Mo (110), bare, reaction GaMe3 → C3H8Ga* + H* (by C-H scission; GaMe3 = trimethylgallium), lateral cell area 1.12 nm², under 10 Pa of gas; transition-state theory on r2SCAN+rVV10 (remark: this method missed its lab check on sticking probabilities; a lower, reacted state exists; with estimated vibrations); Arrhenius activation energy for reaction from the adsorbed state (250 °C): 0.47 eV; lg(A/s⁻¹) for the forward reaction of the adsorbed reactant, T = 250 °C: 14.0; decadic logarithm of the rate coefficient in s⁻¹ for reaction out of the adsorbed state at 250 °C: 9.5; log10(k_−1/s⁻¹) for the reverse step at 250 °C: 3.8; log10 γ (γ = reaction probability per collision) at 250 °C: 0.0
amorphous SiO<sub>2</sub> with 4.1 OH per 100 Å² of surface, reaction [C2H2N3]* + Mo(CO)6 → [C2H2N3]Mo(CO)5* + CO at a full inhibitor layer of 1,2,4-triazole (bound by triazole + OH* → C2H2N3* + H2O; 3.4 per nm²), lateral cell area 1.45 nm², under 10 Pa of gas; transition-state theory on r2SCAN+rVV10 (remark: not checked against measurements; an unconfirmed saddle; one patch of a glass that a learned potential made; the slab has a lower form; with estimated vibrations); Arrhenius activation energy for reaction from the adsorbed state (250 °C): 1.39 eV; lg(A/s⁻¹) for the forward reaction of the adsorbed reactant, T = 250 °C: 13.0; decadic logarithm of the rate coefficient in s⁻¹ for reaction out of the adsorbed state at 250 °C: -0.4; log10(k_−1/s⁻¹) for the reverse step at 250 °C: 5.0; log10 γ (γ = reaction probability per collision) at 250 °C: -12.0
amorphous Al<sub>2</sub>O<sub>3</sub> with 7.2 OH per 100 Å² of surface, reaction O-H* + AlMe2(OiPr) → O-AlMe(OiPr)* + CH4 (AlMe2(OiPr) = isopropoxodimethylaluminium) at a full inhibitor layer of bis(dimethylamino)dimethylsilane (bound by SiMe2(NMe2)2 + H* → SiC4H12N* + C2H7N; 1.8 per nm²), lateral cell area 1.11 nm², under 10 Pa of gas; transition-state theory on optB88-vdW//r2SCAN+rVV10 (remark: not checked against measurements; one patch of a glass that a learned potential made; the slab has a lower form; with estimated vibrations); Arrhenius activation energy for reaction from the adsorbed state (250 °C): 0.99 eV; decadic logarithm of the rate coefficient in s⁻¹ for reaction out of the adsorbed state at 250 °C: 3.6; log10(k_−1/s⁻¹) for the reverse step at 250 °C: -5.4; log10 γ (γ = reaction probability per collision) at 250 °C: 0.0
bare amorphous HfO2, reaction [C4H9S]* + MoO2Cl2 → Cl* + [C4H9S]MoO2Cl at a full inhibitor layer of butanethiol (bound by BuSH → C4H9S* + H*; 0.8 per nm²), 1.19 nm² cell, gas at 10 Pa; transition-state theory on rev-vdW-DF2//r2SCAN+rVV10 (remark: not checked against measurements; an unconfirmed saddle; one patch of a glass that a learned potential made; with estimated vibrations); Arrhenius activation energy for reaction from the adsorbed state (400 °C): 1.25 eV; decadic logarithm of the rate coefficient in s⁻¹ for reaction out of the adsorbed state at 400 °C: 3.9; log10 γ (γ = reaction probability per collision) at 400 °C: -0.2
clean (110)-oriented NiAl surface, reaction [C6H6N]* + MoCl5 → Cl* + [C6H6N]MoCl4 at a full inhibitor layer of aniline (bound by aniline → C6H6N* + ½ H2; 4.3 per nm²), lateral cell area 0.92 nm², under 10 Pa of gas; transition-state theory on rev-vdW-DF2//r2SCAN+rVV10 (remark: not checked against measurements; a lower path may exist; from a constrained structure, not a true saddle; the adsorbed precursor is ionized, so this holds only at about one per cell; the top may be a constrained point on the way into the layer; with estimated vibrations); Arrhenius activation energy for reaction from the adsorbed state (400 °C): 2.13 eV; decadic logarithm of the rate coefficient in s⁻¹ for reaction out of the adsorbed state at 400 °C: -3.3
Cu (111), bare, reaction [CH3S]* + Ru(tmm)(CO)3 → [CH3S]Ru(tmm)(CO)2* + CO (Ru(tmm)(CO)3 = tricarbonyl(trimethylenemethane)ruthenium) at a full inhibitor layer of methanethiol (bound by MeSH → CH3S* + ½ H2; 6.1 per nm²), lateral cell area 1.48 nm², under 10 Pa of gas; transition-state theory on r2SCAN+rVV10 (remark: not checked against measurements; an unconfirmed saddle; with estimated vibrations); Arrhenius activation energy for reaction from the adsorbed state (250 °C): 1.90 eV; lg(A/s⁻¹) for the forward reaction of the adsorbed reactant, T = 250 °C: 13.0; decadic logarithm of the rate coefficient in s⁻¹ for reaction out of the adsorbed state at 250 °C: -5.3; log10(k_−1/s⁻¹) for the reverse step at 250 °C: 7.2; log10 γ (γ = reaction probability per collision) at 250 °C: -19.2
amorphous Si3N4 with 4.3 NH2 and 4.3 NH per nm², carrying the product of Ru(tmm)(CO)3 → Ru(tmm)(CO)2* + CO, reaction Ru(tmm)(CO)2* + H2 → Ru(tmm)(CO)2(H2) (which leaves the surface), lateral cell area 1.16 nm², under 10 Pa of gas; transition-state theory on ωB97M-V//r2SCAN+rVV10 (remark: not checked against measurements; a higher saddle may lie on the way; its edge-sharing tetrahedra may be unusually reactive; one patch of a glass that a learned potential made; the slab has a lower form); Arrhenius activation energy for reaction from the adsorbed state (250 °C): 1.00 eV; decadic logarithm of the rate coefficient in s⁻¹ for reaction out of the adsorbed state at 250 °C: 3.1; log10(k_−1/s⁻¹) for the reverse step at 250 °C: 6.2; log10 γ (γ = reaction probability per collision) at 250 °C: -9.8
Si(100)-(2×1), with one Cl on each dimer atom, reaction Cl* + SiH3Cl → H* + SiH2Cl2, 1.18 nm² cell, gas at 10 Pa; transition-state theory on optB88-vdW//r2SCAN+rVV10 (remark: r2SCAN+rVV10 missed its lab check on sticking probabilities); Arrhenius activation energy for reaction from the adsorbed state (250 °C): 1.42 eV; decadic logarithm of the rate coefficient in s⁻¹ for reaction out of the adsorbed state at 250 °C: -2.6; log10(k_−1/s⁻¹) for the reverse step at 250 °C: -3.4; log10 γ (γ = reaction probability per collision) at 250 °C: -15.8
Ru (0001), bare, reaction Ru(cymene)(chd) → Ru(cymene)* + chd* (Ru(cymene)(chd) = (1,3-cyclohexadiene)(p-cymene)ruthenium) at a full inhibitor layer of (dimethylamino)trimethylsilane (bound by SiMe3(NMe2) → SiC5H14N* + ½ H2; 1.9 per nm²), less one molecule per cell,, lateral cell area 1.57 nm², under 10 Pa of gas; transition-state theory on optB88-vdW//r2SCAN+rVV10 (remark: not checked against measurements; a spectator ligand has slipped on or left its metal; an unconfirmed saddle; with estimated vibrations); Arrhenius activation energy for reaction from the adsorbed state (250 °C): 1.15 eV; decadic logarithm of the rate coefficient in s⁻¹ for reaction out of the adsorbed state at 250 °C: 2.0; log10(k_−1/s⁻¹) for the reverse step at 250 °C: 4.5; log10 of the gross forward rate per site in s⁻¹ at 250 °C, not corrected for the reverse reaction: 2.0
clean (100)-oriented TiN surface, reaction [C2H3O2]* + Mo(C6H6)2 → [C2H3O2]Mo(C6H6)* + C6H6 at a full inhibitor layer of acetic acid (bound by AcOH → C2H3O2* + ½ H2; 5.6 per nm²), less one molecule per cell,, lateral cell area 1.78 nm², under 10 Pa of gas; transition-state theory on optB88-vdW//r2SCAN+rVV10 (remark: not checked against measurements; from a constrained structure, not a true saddle; with estimated vibrations); Arrhenius activation energy for reaction from the adsorbed state (250 °C): 3.42 eV; decadic logarithm of the rate coefficient in s⁻¹ for reaction out of the adsorbed state at 250 °C: -20.2
native oxide of tungsten, modeled as amorphous WO<sub>3</sub> with 4.1 OH per nm², reaction C4H9S* + H2O → BuSH + OH* at a full inhibitor layer of butanethiol (bound by BuSH + OH* → C4H9S* + H2O; 4.1 per nm²), lateral cell area 1.46 nm², under 10 Pa of gas; transition-state theory on HSE06-D3(BJ)//r2SCAN+rVV10 (remark: r2SCAN+rVV10 missed its lab check on layers' densities and losses; an approximate top, which may be no true saddle; one patch of a glass that a learned potential made; with estimated vibrations); Arrhenius activation energy for reaction from the adsorbed state (250 °C): 1.44 eV; decadic logarithm of the rate coefficient in s⁻¹ for reaction out of the adsorbed state at 250 °C: -0.3; log10(k_−1/s⁻¹) for the reverse step at 250 °C: -0.5; log10 γ (γ = reaction probability per collision) at 250 °C: -12.2
bare W(110), reaction nPrCOOH → C4H7O* + O* + H* (in which further bonds part too; nPrCOOH = butanoic acid), 1.13 nm² cell, gas at 10 Pa; transition-state theory on optB88-vdW//r2SCAN+rVV10 (remark: r2SCAN+rVV10 missed its lab check on sticking probabilities; the adsorbed molecule has a nearly broken bond; with estimated vibrations); Arrhenius activation energy for reaction from the adsorbed state (250 °C): 0.52 eV; decadic logarithm of the rate coefficient in s⁻¹ for reaction out of the adsorbed state at 250 °C: 8.3
amorphous InGaZnO<sub>4</sub> with 6.9 OH per 100 Å² of surface, reaction O-H* + Ru(EtCp)2 → O-Ru(EtCp)* + EtCpH (Ru(EtCp)2 = bis(ethylcyclopentadienyl)ruthenium) at a full inhibitor layer of (dimethylamino)trimethylsilane (bound by SiMe3(NMe2) + H* → SiC3H9* + C2H7N; 3.4 per nm²), lateral cell area 1.16 nm², under 10 Pa of gas; transition-state theory on r2SCAN+rVV10 (remark: not checked against measurements; crowded by its periodic images; from a constrained structure, not a true saddle; one patch of a glass that a learned potential made; the slab has a lower form; with estimated vibrations); Arrhenius activation energy for reaction from the adsorbed state (250 °C): 5.07 eV; lg(A/s⁻¹) for the forward reaction of the adsorbed reactant, T = 250 °C: 12.7; decadic logarithm of the rate coefficient in s⁻¹ for reaction out of the adsorbed state at 250 °C: -36.2
amorphous Ta<sub>2</sub>O<sub>5</sub> with 4.7 OH per 100 Å² of surface, reaction O-H* + MoO2Cl2 → O-MoO2Cl* + HCl, lateral cell area 1.27 nm², under 10 Pa of gas; transition-state theory on optB88-vdW//r2SCAN+rVV10 (remark: r2SCAN+rVV10 missed its lab check on sticking probabilities; a higher saddle may lie on the way; a lower path may exist; a proton moves first, over the path's highest saddle; includes a surface proton's move; one patch of a glass that a learned potential made; other bonds change too; the slab has a lower form; with estimated vibrations); Arrhenius activation energy for reaction from the adsorbed state (250 °C): 0.33 eV; decadic logarithm of the rate coefficient in s⁻¹ for reaction out of the adsorbed state at 250 °C: 9.6
bare Co(0001), reaction Ru(C6H6)(chd) → Ru(chd)* + C6H6* (Ru(C6H6)(chd) = (benzene)(1,3-cyclohexadiene)ruthenium), 0.84 nm² cell, gas at 10 Pa; transition-state theory on r2SCAN+rVV10 (remark: this method missed its lab check on sticking probabilities; a higher saddle may lie on the way; crowded by its periodic images; the adsorbed molecule has a nearly broken bond; the saddle may be that of another motion); Arrhenius activation energy for reaction from the adsorbed state (250 °C): 0.81 eV; lg(A/s⁻¹) for the forward reaction of the adsorbed reactant, T = 250 °C: 12.6; decadic logarithm of the rate coefficient in s⁻¹ for reaction out of the adsorbed state at 250 °C: 4.7; log10 of the gross forward rate per site in s⁻¹ at 250 °C, not corrected for the reverse reaction: 4.1
clean TiSi<sub>2</sub>(001) with the C54 structure, reaction Ru(tmm)(CO)3 → Ru(tmm)(CO)2* + CO* (Ru(tmm)(CO)3 = tricarbonyl(trimethylenemethane)ruthenium) at a full inhibitor layer of 3-hexyne (bound by hexyne → C6H9* + H*; 2.6 per nm²), lateral cell area 1.57 nm², under 10 Pa of gas; transition-state theory on rev-vdW-DF2//r2SCAN+rVV10 (remark: not checked against measurements; an unconfirmed saddle; the slab has a lower form; with estimated vibrations); Arrhenius activation energy for reaction from the adsorbed state (250 °C): 1.53 eV; decadic logarithm of the rate coefficient in s⁻¹ for reaction out of the adsorbed state at 250 °C: -3.3; log10(k_−1/s⁻¹) for the reverse step at 250 °C: 4.7; log10 of the gross forward rate per site in s⁻¹ at 250 °C, not corrected for the reverse reaction: -13.6